First-principles data

formula; space group; method; wavenumber of the lowest-lying optical phonon at the Brillouin zone centre (negative if imaginary) [1/cm]
Ti6NiAl; Pm-3; PET-OMat-S (machine-learned potential); 122.7